| Formula | System | Theory | Remark | Result |
|---|---|---|---|---|
| thermal ALD cycle Co(CH2CHCH2)(CO)3 / purge / HCOOH / purge for Co on Co(0001) | doses: 10 Pa for 2 s then 100 Pa for 10 s, with 5 s purges | a mean-field microkinetic model on rev-vdW-DF2 (worse than guessing on published processes) | this model missed its lab check; may miss an oxide, with no Hubbard U; the model has no sink for the precursor's carbon, so any that stays limits growth; saturation is unsure, as dense layers rebuild the surface; self-limited growth | net Co growth per cycle (400 °C) 11 atoms/nm² |
| thermal atomic layer deposition of CoSi2 from Co(CH2CHCH2)(CO)3 followed by SiH2Cl2 on the mixed Co/Si-terminated CoSi2(110) surface | doses: 10 Pa for 2 s then 100 Pa for 10 s, with 5 s purges | a mean-field microkinetic model on optB88-vdW//rev-vdW-DF2 (worse than guessing on published processes) | this model missed its lab check; the model has no sink for the precursor's carbon, so any that stays limits growth; some by-products' volatility is assumed; saturation is unsure, as dense layers rebuild the surface; no growth of CoSi2, with solid C favoured; that may be false, as this functional puts deposition too far uphill; not yet steady | net Co growth per cycle (100 °C) 0.00 atoms/nm²; net Si growth per cycle (100 °C) 0.00 atoms/nm²; net Co growth per cycle (400 °C) 0.045 atoms/nm²; net Si growth per cycle (400 °C) 0.091 atoms/nm² |